With DFT-PBEsol, we obtain for Na2TaNbO6 [P4/mmm] (ε_[100] = -4.5%, uniaxial) a strain energy per atom of 40.55 meV per atom and a uniaxial normal stress (compression negative) of -24.87 GPa. Calculations on Hg2STe [P3m1] (uniaxially strained by +2% along [0001], zero transverse strain) with DFT-PBEsol yield a strain energy per atom of 2.663 meV per atom and a uniaxial normal stress (compression negative) of 1.622 GPa. With PBE+D3(BJ), we obtain for WMo3S4Se4 [P3m1] (uniaxially strained by +3% along [11-20], zero transverse strain) a strain energy per atom of 10.04 meV per atom and a uniaxial normal stress (compression negative) of 5.702 GPa. Calculations on 3C-SiC [F-43m] (+2.4% uniaxial strain along [001]) with EDIP (force field) yield a strain energy per atom of 5.863 meV per atom and a uniaxial normal stress (compression negative) of 7.503 GPa. With PET-OMat-S (machine-learned potential), we obtain for BaSr2Cl6 [P-6] (-4.5% biaxial strain in the (0001) plane) a strain energy per atom of 24.70 meV per atom and an average in-plane normal stress (+ tensile, − compressive) of -3.405 GPa. With DFT-PBEsol, we obtain for In2GaAlSb4 [Pmm2] (+2% biaxial strain in the (001) plane, other dimensions held) a strain energy per atom of 7.103 meV per atom and an average in-plane normal stress (+ tensile, − compressive) of 1.821 GPa. Calculations on Cs4Au6S5 [P31m] (ε_[0001] = +0.5%, uniaxial) with DFT-PBEsol yield a strain energy per atom of 0.020 meV per atom and a uniaxial normal stress (compression negative) of 0.033 GPa. With DFT-r2SCAN, we obtain for Hf2ZrSnO8 [P1] (+1.6% uniaxial strain along [001]) a strain energy per atom of 1.998 meV per atom and a uniaxial normal stress (compression negative) of 3.548 GPa.